HSE12+SOC predicts that Nb3MoC2N2 [Pmm2, #25] has a calculated energy gap of 0.0 eV.